With r²SCAN, we obtain for Ba(NO3)Cl (001) [Pnma] (top layer Cl, then Ba, from the bulk band edges) a conduction band minimum below the vacuum level of 3.4 eV.
Experimentally, SnS (Pnma) has an electron affinity of 3.65 eV (single crystal, 300 K, XPS and IPES). Calculations on orthorhombic SnS (011) [Pnma] (top layer S, then Sn, from the bulk band edges) with HSE06 yield a conduction band minimum below the vacuum level of 3.8 eV.
With r²SCAN, we obtain for Ag2W2O7 (100) [P-1] (top layer O, then O and O, from the bulk band edges) a conduction band minimum below the vacuum level of 4.8 eV.
Calculations on LaAlH6 (01-12) [R-3m] (top layer H, then 2 H, from the bulk band edges) with HSE06 yield a conduction band minimum below the vacuum level of 3.1 eV.